formula	space group	system	method	result
ZrTa2NbN4	Cmmm	at 1.5 GPa	WC	density of states within about 0.2 eV of the Fermi level 0.384 states/eV per atom
TiZr2TaSi4	Pmm2	-	PBE	lattice constant a 3.755 Å; lattice constant b 7.602 Å; lattice constant c 4.675 Å; density 6.515 g/cm³; mean distance to the nearest neighbour 2.637 Å; shortest distance from Si to its first shell of neighbours 2.589 Å